First-principles data

- indium gallium oxide (amorphous, 1 In per 2 Ga), In atom (with a share of the trapped electrons; neighbours O at 2.12, 2.15, 2.22 and 2.25 Å; nearest metal Ga at 2.64 Å; 3.7 Å from the defect) at interstitial H (charge -1; as a hydroxyl; nearest metals Ga at 2.4 Å, Ga at 2.5 Å, Ga at 2.8 Å, In at 2.9 Å and In at 3.2 Å): r2SCAN (remark: a learned potential made the glass; metals trap two of the electrons, and in HSE06 such forms are almost never as stable as charge +1; includes a lasting rearrangement of the glass) excess s-electron population in the atomic sphere over that of the same atom in the absence of the defect 0.10
- reaction Ti(CH3CH(CH3)O)* → TiO* + CH3CHCH3* on N/Ti-terminated TiN(100): r2SCAN+rVV10//rev-vdW-DF2 (remark: the same calculation in rev-vdW-DF2 missed its lab check) forward activation barrier from the adsorbed reactant 0.98 eV
- NiSi2 (nickel disilicide) (Fm-3m), vacancy-mediated Ag diffusion, Ag on an Ni site next to an Ni vacancy, the lowest-energy complex having Ag shifted to Si's site, μ limits set by elemental references or spontaneous vacancies, other phases excluded: optB86b-vdW on r2SCAN geometries (remark: the same calculation in r2SCAN missed its lab check; an upper bound; diffusion in real samples may be far faster) Q with thermal equilibrium vacancies (Ni-rich limit) 4.51 eV, Q with thermal equilibrium vacancies (Si-rich limit) 3.52 eV
- α-cristobalite SiO2 (101) with silanol number α_OH = 4.9 nm⁻² (single silanols), C atom (in C10H26MoN3O; bonded to 3 H and C; one of 6 alike) of the adsorbed product of the step O-Mo(NtBu)2(NMe2)* + H2O → O-Mo(NtBu)(NHtBu)(NMe2)(OH)* (earlier: Mo(NtBu)2(NMe2)2 binds at O-H and loses NMe2 as HNMe2), adsorption density 0.61 nm⁻²: HSE06 ΔSCF on r2SCAN+rVV10 geometries (remark: its lab check passed, but had no case like this; the product may have lower forms) binding energy E_b of the carbon 1s level with respect to the vacuum level of the surface without adsorbates (calibrated to one measured line) 290.52 eV
- monoclinic zirconium oxide, Hf substituting for Zr paired with Hf substituting for Zr, charge 0, atom: Hf with 7 O at 2.04 to 2.25 Å, part of the defect: PBEsol ΔSCF on r2SCAN geometries (remark: such values missed their lab check, which had only other elements; the frozen core may make Hf's shifts 10 to 20% too large) Hf 4f XPS chemical shift vs. Hf on the Zr site (q = 0) 0.00 eV
- a-In–Ga–Zn–O with cation ratio In:Ga:Zn = 1:1:4, interstitial H (charge 0; as H on metal; nearest metals Zn at 1.8 Å, Zn at 2.0 Å, In at 2.4 Å, Zn at 2.6 Å and In at 3.0 Å): HSE06 (remark: not checked against measurements; a learned potential made the glass; the structure isn't a minimum in HSE06) energy of this form relative to the mean of the charge states either side, positive when it is never stable, counting only the hydride at -1 2.25 eV
- Be-doped GaAlAs2 (P-4m2, 6.25% of Al sites substituted, 6.8×10²⁰ cm⁻³), ordered alloy phase, periodic dopants in the neutral charge state, undoped r2SCAN lattice vectors, spin-orbit effects omitted: HSE06 on r2SCAN geometries (remark: not checked against measurements) VBM shift upon doping, with host-core alignment 0.104 eV, Bloch spectral weight of the VB edge 99 %, Be-projected weight of the valence-band edge 0.7 %, dopant-induced CB edge shift (host-core reference) 0.040 eV, CBM spectral weight 100 %, Be share of the CB edge 0.3 %
- reaction Ru(CH3)Cp(CO)2* → Ru(cyclo[CCHCHCHCH])(CH3)(CO)2* + H* on Ru(0001) precovered with 6.3 CH3 per nm², in-plane cell area 1.59 nm²: harmonic transition-state theory on r2SCAN+rVV10//rev-vdW-DF2 (remark: the same calculation in rev-vdW-DF2 missed its lab check on clean surfaces' barriers; the layer rearranges into a higher form than its reference, and a lower one may exist; the search may have missed a lower arrangement of the layer; any barrier to entering the layer is left out; may be too fast, as any rise to the separated fragments isn't counted) log10 of the reactive sticking coefficient at 300 °C, neglecting site blocking by the layer 0.0
- hydroxyl-covered hexagonal La2O3(0001) bearing 10.0 OH groups per square nanometer, F atom (in F5W; bonded to W, and to 2 La of the surface) of the adsorbed product of the step O-H* + WF6 → O-WF5* + HF, adsorption density 0.83 nm⁻²: r2SCAN ΔSCF on r2SCAN+rVV10 geometries (remark: its lab check passed, but had no case like this; one of several forms of this termination; the surface is metastable, as it has a lower form; the product may have lower forms; a little less sure, as it converged slowly) binding energy E_b of the fluorine 1s level with respect to the vacuum level of the surface without adsorbates (calibrated to one measured line) 687.96 eV
- m-hafnium dioxide, Ti substituting for Hf paired with Zr substituting for Hf, charge -1, spin 1/2, about C1 symmetry, nucleus: Hf with 7 O at 2.05 to 2.25 Å, 3.41 Å from the atom with the most spin: PBEsol on HSE06 geometries (remark: hardly checked against measurements for such a metal; the isotropic part lacks core polarization) A_iso(¹⁷⁷Hf) 9.54 MHz, ¹⁷⁷Hf dipolar HFC A_dip (A∥ = A_iso + 2A_dip) 0.19 MHz
- IrSi (iridium monosilicide) (Pnma), vacancy-mediated Ca diffusion, Si sublattice, paired with V_Si, lattice parameters b < a < c, rich limits at the elemental references or the onset of spontaneous vacancy formation, other compounds not considered: r2SCAN (remark: this method missed its lab check; the whole cell distorts, so it may depend on the cell's size; may not be converged with the cell's size; an upper bound; diffusion in real samples may be far faster) Q with thermal equilibrium vacancies (Ir-rich limit) 2.44 eV, Q with thermal equilibrium vacancies (Si-rich limit) 3.90 eV
- cuprite dicopper oxide, Mg substituting for Cu, total magnetization (μB): 1 for q = 0, 0 for q = -1, metastable minimum for q = -1: HSE06 (remark: it has rearranged away from the named sites; one charge would lose its carrier to a band) mass-weighted lattice relaxation ΔQ between the 0 and -1 charge states 2.00 amu^½ Å, largest atom displacement on changing charge state, 0/-1 0.10 Å
- Te-doped GaAlAs2 (P-4m2, 3.12% of As sites substituted, 6.8×10²⁰ cm⁻³), ordered alloy phase, periodic dopants in the neutral charge state, undoped r2SCAN lattice vectors, spin-orbit effects omitted: r2SCAN (remark: not checked against measurements) rms electron–defect scattering matrix element of the dopant multiplied by supercell volume Ω, for q = 1.11 Å⁻¹ at 0.00 eV from the conduction band edge 18 eV Å³
- NbB2 (niobium diboride) (P6/mmm), vacancy-mediated Pt diffusion, Nb-site substitutional–vacancy pair, vacancy also on the Nb site: PBEsol on r2SCAN geometries (remark: the same calculation in r2SCAN missed its lab check) activation energy of diffusion at a fixed vacancy concentration 4.76 eV
- zinc-blende GaAs (F-43m), interstitial Au, charge +1, atom: Ga with 4 As at 2.40 to 2.68 Å and 1 Au at 2.54 Å, 2.5 Å from the defect: r2SCAN QTAIM atomic charge of Ga in the ground state 0.66 e, Δq_Bader(Ga) relative to the pristine bulk -0.01 e
- gas-phase ligand-exchange reaction TaH2I3 + AlH3 → TaH3I2 + AlH2I: r2SCAN-D4//ωB97X-D3(BJ) (remark: not checked against measurements; the saddle lies below the separated products) activation enthalpy at 298 K relative to the separated reactants on the singlet surface -116.5 kJ/mol